Task: estimate the TM result for a neutral antimony-on-phosphorus antisite (Sb_P) (site 1 of 2) in Ga6P2AsSb3 [No. 156] (36-atom simulation cell, with respect to the elemental phases) (remark: doubtful: it includes the strain energy of another functional's geometry).
Answer: formation energy 0.21 eV

Task: estimate the PET-OMat-S (machine-learned potential) result for a neutral palladium-on-gold antisite (Pd_Au) (7-fold site) in Ba6PdAu2Ag [No. 146] (30-atom simulation cell, with respect to the elemental phases).
Answer: formation energy 0.39 eV

Task: estimate the PET-MAD-S 1.6 (machine-learned potential) result for a neutral platinum vacancy (V_Pt) (10-fold site) in Pt5InBi [No. 123] (28-atom simulation cell, with respect to the elemental phases).
Answer: formation energy 0.73 eV

Q: What does PBEsol+D3(BJ) give for a neutral sodium vacancy (V_Na) in Rb2NaAlH6 [No. 225] (40-atom simulation cell, with respect to the elemental phases) (remark: doubtful: it includes the strain energy of another functional's geometry)?
A: The formation energy is 2.73 eV.

Task: estimate the PBEsol result for a neutral ruthenium vacancy (V_Ru) (8-fold site) in Ru2CoNi2Al3 [No. 160] (32-atom simulation cell, with respect to the elemental phases).
Answer: formation energy 0.80 eV

Task: estimate the LDA result for a neutral arsenic interstitial (As_i) in BeAs2 [No. 14] (48-site supercell, μ_As at the As-rich limit) (remark: doubtful: it includes the strain energy of another functional's geometry).
Answer: formation energy 2.26 eV

Q: What does vdW-DF-cx give for a neutral potassium vacancy (V_K) (9-fold site) in K3Ag2F7 [No. 68] (24-atom simulation cell, with respect to the elemental phases) (remark: doubtful: it includes the strain energy of another functional's geometry)?
A: The formation energy is 5.50 eV.

Task: estimate the HSE06 result for a neutral B vacancy (site 1 of 3) in Sr2H3B5O11 [C2] (42-atom cell, from the pure elements).
Answer: formation energy 11.49 eV

Task: estimate the r2SCAN+rVV10 result for a neutral nickel vacancy (V_Ni) (next to 4 Se and 2 Te) in a sheet of ordered NiTe0.5Se1.5 (36-atom simulation cell, with respect to the elemental phases).
Answer: formation energy 1.51 eV

Q: What does LDA give for a neutral tellurium vacancy (V_Te) (site 3 of 4) in InBi4Te7 [No. 164] (36-atom simulation cell, with respect to the elemental phases) (remark: doubtful: it includes the strain energy of another functional's geometry)?
A: The formation energy is 1.74 eV.

Q: What does PBEsol give for a neutral oxygen vacancy (V_O) (next to 4 Ga) in ordered Mg0.5Zn0.5Ga2O4 [No. 160] (28-atom simulation cell, with respect to the elemental phases)?
A: The formation energy is 5.03 eV.

Q: What does r2SCAN give for a neutral germanium vacancy (V_Ge) (site 1 of 6) in SnGe11 [No. 115] (24-site supercell, μ_Ge at the Ge-rich limit)?
A: The formation energy is 2.83 eV.

Q: What does r2SCAN give for a neutral vanadium vacancy (Vac_V) in ZrTi2VN4 [No. 22] (32-atom simulation cell, with respect to the elemental phases)?
A: The formation energy is 1.59 eV.

Task: estimate the r2SCAN result for a neutral tantalum vacancy (V_Ta) in a sheet of TaPdNiTe3 (36-atom simulation cell, with respect to the elemental phases) (remark: doubtful: it includes the strain energy of another functional's geometry).
Answer: formation energy 3.25 eV

Task: estimate the PBEsol result for a neutral fluorine vacancy (V_F) (6-fold site) in rubidium copper trifluoride [No. 127] (30-atom simulation cell, with respect to the elemental phases) (remark: doubtful: it relaxed to a cell whose proportions differ from the given one's by over 8%).
Answer: formation energy 2.88 eV

Task: estimate the r2SCAN result for a neutral indium-on-phosphorus antisite (In_P) (next to 1 Al and 3 In) in ordered In0.25Al0.75P0.75As0.25 [No. 160] (32-atom simulation cell, with respect to the elemental phases) (remark: doubtful).
Answer: formation energy 3.04 eV

Task: estimate the PBEsol result for a neutral phosphorus vacancy (V_P) (site 2 of 4) in ordered AlP0.75As0.25 [No. 38] (32-atom simulation cell, with respect to the elemental phases).
Answer: formation energy 4.02 eV

Q: What does optPBE-vdW give for a neutral magnesium vacancy (V_Mg) (site 1 of 3) in Mg5NiO6 [No. 12] (36-atom simulation cell, with respect to the elemental phases)?
A: The formation energy is 5.55 eV.

Task: estimate the SevenNet-0+D3(BJ) (machine-learned potential) result for a neutral Sr vacancy in SrInP [P3m1] (27-atom cell, from the pure elements).
Answer: formation energy 2.37 eV

Q: What does HSE06+D3(BJ) give for a neutral selenium-on-bromine antisite (Se_Br) in AuSe6Br2 [No. 2] (27-atom simulation cell, with respect to the elemental phases) (remark: doubtful: it includes the strain energy of another functional's geometry)?
A: The formation energy is 0.75 eV.

Q: What does SevenNet-0 (machine-learned potential) give for a neutral cadmium vacancy (V_Cd) in CsLaCdTe3 [No. 63] (36-atom simulation cell, with respect to the elemental phases)?
A: The formation energy is 1.79 eV.

Task: estimate the PBEsol result for a neutral F vacancy in AgCuF6 [P312] (24-atom cell, from the pure elements).
Answer: formation energy 1.12 eV

Q: What does PBEsol give for a neutral gallium vacancy (V_Ga) in In9Ga2Sn [No. 47] (24-atom simulation cell, with respect to the elemental phases)?
A: The formation energy is 0.17 eV.

Q: What does OFR2 give for a neutral silicon vacancy (V_Si) in Sr2RuCoSi2 [No. 115] (24-atom simulation cell, with respect to the elemental phases) (remark: doubtful: it includes the strain energy of another functional's geometry)?
A: The formation energy is 3.51 eV.